Calculated properties

r²SCAN+rVV10 run on amorphous Ga2O3, reaction Ga-O + NH3 → Ga-NH2 + H-O of one molecule with one Ga-O bond, at one 1.79 Å bond picked for a low transition state and for a low product, with the attacked Ga bonded to 4 O, and the leaving O to 2 Ga at an angle of 103° to the bond, with the molecule beside it, before it reacts (remark: a learned potential made the glass; other bonds change too) finished: Bader charge of the attacked Ga = 1.94 e, Bader charge of the leaving O = -1.30 e, Bader charge of the molecule's N = -1.31 e, Bader charge of the transferred H = 0.53 e